Computed values

According to r2SCAN, Ag₅Au₂Zn (Pbam, no. 55) has an Ag 4d orbital occupancy per atom of 9.9, a silver 4d band centre (filled states only, Fermi level at zero) of -4.84 eV, an Au 5d orbital occupancy per atom of 9.8, a gold 5d band centre (filled states only, Fermi level at zero) of -4.56 eV, a Zn 3d orbital occupancy per atom of 10 and a zinc 3d band centre (filled states only, Fermi level at zero) of -7.72 eV.

At the r2SCAN+rVV10 level, TlInS (P2₁/m, no. 11) shows a Tl 6s orbital occupancy per atom of 1.7, a thallium 6s band centre (filled states only, Fermi level at zero) of -5.92 eV, a Tl 6p orbital occupancy per atom of 1.2, an In 5s orbital occupancy per atom of 1.3, an indium 5s band centre (filled states only, Fermi level at zero) of -4.95 eV and an In 5p orbital occupancy per atom of 1.5.

According to r2SCAN, BiRuO₄ (Pc, no. 7) has a Bi 6s orbital occupancy per atom of 1.8, a band center ε_6s − E_VBM of occupied Bi states of -8.74 eV, a Bi 6p orbital occupancy per atom of 1.2, a band center ε_6p − E_VBM of occupied Bi states of -4.63 eV, a Ru 4d orbital occupancy per atom of 5.7 and a band center ε_4d − E_VBM of occupied Ru states of -4.26 eV.

According to r2SCAN+rVV10, Sr₃LaTe₄ (Cmmm, no. 65) has a La 5d orbital occupancy per atom of 2.1, a La 4f orbital occupancy per atom of 0.2, a lanthanum 4f band centre (filled states only, Fermi level at zero) of -2.78 eV, a Te 5s orbital occupancy per atom of 1.8, a tellurium 5s band centre (filled states only, Fermi level at zero) of -12.11 eV and a Te 5p orbital occupancy per atom of 5.1.

At the r2SCAN level, ScHf₃Fe₄ (R-3m, no. 166) shows a Sc 3d orbital occupancy per atom of 2.0, a scandium 3d band centre (filled states only, Fermi level at zero) of -1.73 eV, a Hf 5d orbital occupancy per atom of 3.2, a hafnium 5d band centre (filled states only, Fermi level at zero) of -2.14 eV, a Fe 3d orbital occupancy per atom of 7.0 and an iron 3d band centre (filled states only, Fermi level at zero) of -1.32 eV.

At the r2SCAN level, Tl₂Cu₂S₃ (Pnma, no. 62) shows a Tl 6s orbital occupancy per atom of 1.6, a band center ε_6s − E_VBM of occupied Tl states of -5.72 eV, a Tl 6p orbital occupancy per atom of 1.2, a Cu 3d orbital occupancy per atom of 9.7, a band center ε_3d − E_VBM of occupied Cu states of -2.12 eV and a S 3p orbital occupancy per atom of 4.7.

At the r2SCAN level, Y₆Rh₂Ag (Immm, no. 71) shows an Y 4d orbital occupancy per atom of 2.0, an yttrium 4d band centre (filled states only, Fermi level at zero) of -1.58 eV, a Rh 4d orbital occupancy per atom of 8.4, a rhodium 4d band centre (filled states only, Fermi level at zero) of -2.66 eV, an Ag 4d orbital occupancy per atom of 9.7 and a silver 4d band centre (filled states only, Fermi level at zero) of -4.93 eV.

According to r2SCAN, SrPd₉Al₂ (I4₁/amd, no. 141) has a Pd 4d orbital occupancy per atom of 9.4, a palladium 4d band centre (filled states only, Fermi level at zero) of -2.72 eV, an Al 3p orbital occupancy per atom of 2.0 and an aluminum 3p band centre (filled states only, Fermi level at zero) of -3.79 eV.

According to r2SCAN+rVV10, C₁₆H₆Cu₂N₁₆ (P2₁/c, no. 14) has a Cu 3d orbital occupancy per atom of 9.2, a band center ε_3d − E_VBM of occupied Cu states of -2.24 eV, a C 2p orbital occupancy per atom of 2.3, a band center ε_2p − E_VBM of occupied C states of -5.28 eV, a N 2p orbital occupancy per atom of 3.7 and a band center ε_2p − E_VBM of occupied N states of -3.99 eV.

At the r2SCAN level, Co₂Al₃ (I4/mmm, no. 139) shows a Co 3d orbital occupancy per atom of 8.0, a cobalt 3d band centre (filled states only, Fermi level at zero) of -2.16 eV, an Al 3p orbital occupancy per atom of 2.3 and an aluminum 3p band centre (filled states only, Fermi level at zero) of -4.49 eV.

At the r2SCAN level, MnPd₁₄Au (P4/mmm, no. 123) shows a Mn 3d orbital occupancy per atom of 5.4, a manganese 3d band centre (filled states only, Fermi level at zero) of -2.80 eV, a Pd 4d orbital occupancy per atom of 9.3, a palladium 4d band centre (filled states only, Fermi level at zero) of -2.49 eV, an Au 5d orbital occupancy per atom of 9.7 and a gold 5d band centre (filled states only, Fermi level at zero) of -4.18 eV.

According to r2SCAN, Sc₆AuAl₅ (Cmmm, no. 65) has a Sc 3d orbital occupancy per atom of 1.9, a scandium 3d band centre (filled states only, Fermi level at zero) of -1.96 eV, an Au 5d orbital occupancy per atom of 9.6, a gold 5d band centre (filled states only, Fermi level at zero) of -5.16 eV, an Al 3p orbital occupancy per atom of 2.5 and an aluminum 3p band centre (filled states only, Fermi level at zero) of -2.67 eV.

At the r2SCAN+rVV10 level, SrPbCl₄ (I4₁/amd, no. 141) shows a Pb 6s orbital occupancy per atom of 2.0, a band center ε_6s − E_VBM of occupied Pb states of -5.65 eV, a Pb 6p orbital occupancy per atom of 1.2, a Cl 3p orbital occupancy per atom of 5.6 and a band center ε_3p − E_VBM of occupied Cl states of -1.49 eV.

At the r2SCAN level, Pd3Au2Al4 (C2/m) shows a Pd 4d orbital occupancy per atom of 9.4, a palladium 4d band centre (filled states only, Fermi level at zero) of -3.62 eV, an Au 5d orbital occupancy per atom of 9.6, a gold 5d band centre (filled states only, Fermi level at zero) of -6.02 eV, an Al 3p orbital occupancy per atom of 2.3 and an aluminum 3p band centre (filled states only, Fermi level at zero) of -4.55 eV.

According to r2SCAN, CaPt₄In₆ (I-42m, no. 121) has a Pt 5d orbital occupancy per atom of 9.0, a platinum 5d band centre (filled states only, Fermi level at zero) of -3.33 eV, an In 5s orbital occupancy per atom of 1.2, an indium 5s band centre (filled states only, Fermi level at zero) of -5.51 eV, an In 5p orbital occupancy per atom of 2.0 and an indium 5p band centre (filled states only, Fermi level at zero) of -3.11 eV.

At the r2SCAN+rVV10 level, YScH₂Br₄ (P-6m2, no. 187) shows an Y 4d orbital occupancy per atom of 1.9, a Sc 3d orbital occupancy per atom of 1.7, a H 1s orbital occupancy per atom of 1.2, a band center ε_1s − E_VBM of occupied H states of -2.81 eV, a Br 4p orbital occupancy per atom of 5.3 and a band center ε_4p − E_VBM of occupied Br states of -2.44 eV.

According to r2SCAN+rVV10, C₁₂H₁₆BrNO₃ (P-1, no. 2) has a C 2p orbital occupancy per atom of 2.8, a band center ε_2p − E_VBM of occupied C states of -4.59 eV, a H 1s orbital occupancy per atom of 0.7, a band center ε_1s − E_VBM of occupied H states of -4.87 eV, an O 2p orbital occupancy per atom of 4.5 and a band center ε_2p − E_VBM of occupied O states of -3.47 eV.

At the r2SCAN level, LaCuAl (P2₁/c, no. 14) shows an Al 3p orbital occupancy per atom of 2.3 and an aluminum 3p band centre (filled states only, Fermi level at zero) of -2.08 eV.

According to r2SCAN, Zr₂TiIr₃ (Immm, no. 71) has a Zr 4d orbital occupancy per atom of 3.0, a zirconium 4d band centre (filled states only, Fermi level at zero) of -2.74 eV, a Ti 3d orbital occupancy per atom of 2.8, a titanium 3d band centre (filled states only, Fermi level at zero) of -2.99 eV, an Ir 5d orbital occupancy per atom of 8.0 and an iridium 5d band centre (filled states only, Fermi level at zero) of -3.21 eV.

At the r2SCAN level, FeRu3Ga2 (P4/mmm) shows a Ga 4p orbital occupancy per atom of 2.1 and a gallium 4p band centre (filled states only, Fermi level at zero) of -4.01 eV.

According to r2SCAN+U, BaMn₄O₈ (I4/m, no. 87) has a Ba 5p orbital occupancy per atom of 5.9, a barium 5p band centre (filled states only, Fermi level at zero) of -12.76 eV, a Mn 3d orbital occupancy per atom of 4.8, a manganese 3d band centre (filled states only, Fermi level at zero) of -4.78 eV, an O 2p orbital occupancy per atom of 5.0 and an oxygen 2p band centre (filled states only, Fermi level at zero) of -4.21 eV.

According to r2SCAN, Zr₂Ta₄Zn₃C₃ (C2/c, no. 15) has a C 2p orbital occupancy per atom of 3.3 and a carbon 2p band centre (filled states only, Fermi level at zero) of -4.49 eV.

According to r2SCAN+rVV10, CuScTe₂ (P2/m, no. 10) has a Cu 3d orbital occupancy per atom of 9.8, a copper 3d band centre (filled states only, Fermi level at zero) of -3.00 eV, a Sc 3d orbital occupancy per atom of 1.8, a scandium 3d band centre (filled states only, Fermi level at zero) of -2.90 eV, a Te 5s orbital occupancy per atom of 1.8 and a tellurium 5s band centre (filled states only, Fermi level at zero) of -11.86 eV.

At the r2SCAN level, Ag₂ClF (Cmce, no. 64) shows an Ag 4d orbital occupancy per atom of 9.9, a band center ε_4d − E_VBM of occupied Ag states of -2.08 eV, a Cl 3p orbital occupancy per atom of 5.5, a band center ε_3p − E_VBM of occupied Cl states of -3.45 eV, a F 2p orbital occupancy per atom of 5.7 and a band center ε_2p − E_VBM of occupied F states of -3.74 eV.